{"formula": "ordered Cd0.2Zn0.8S", "sg": "Imm2", "xc": "r2SCAN", "formation enthalpy [eV/atom]": -0.9}
{"formula": "B1 P1 S4", "sg": "I222", "xc": "r2SCAN+rVV10", "formation enthalpy [eV/atom]": -0.4}